formula & case & functional & remark & result \\
\hline
β-Si$_{3}$N$_{4}$(0001) with 6.0 × 10¹⁴ NH$_{2}$/cm² and 6.0 × 10¹⁴ NH/cm² & etch step (*N)2(*NH)Si(SH) + HF(g) → (*N)2(*NH)SiF + H2S(g) (HF replacing SH), A$_{cell}$ = 1.50 nm² & r2SCAN+rVV10 & - & zero-point energy term ΔZPE in the reaction barrier from the adsorbed state -0.02 eV; zero-point energy difference, transition state minus isolated reactants 0.04 eV; ΔE$_{ZPE}$ of adsorption into the pre-reaction state 0.06 eV; ZPE(separated products) − ZPE(separated reactants) -0.03 eV \\
Si(100)-(2×1) surface with every surface dimer terminated by one F per atom & etch step (*Si)2(*SiF)GeF → the surface without it + GeF2(g) (GeF2 leaving, with its neighbour's F; Ge in place of the reacting Si atom), 1.18 nm² slab cell & r2SCAN+rVV10 & the saddle covers only part of the step; the saddle may be that of another motion & zero-point correction to the activation barrier -0.12 eV \\